| Formula | Symmetry | Case | Theory | Result |
|---|---|---|---|---|
| ZrTi2N3 (010) | Immm, orthorhombic | thickness t = 8.8 Å | PBEsol | density of states within about 0.2 eV of the Fermi level 0.493 states/eV per atom |
| HfSSe | P21/m, monoclinic | - | r2SCAN+D3(BJ) | lattice constant a 6.086 Å; lattice constant b 3.684 Å; lattice constant c 6.370 Å |
| KCdSb | P4/nmm | (100) surface, 11.9 Å film | r2SCAN+D4 | calculated smallest direct gap 0.476 eV |
| stishovite (SiO2) | - | - | r²SCAN | hole mass (harmonic mean over directions) 1.242 m_e |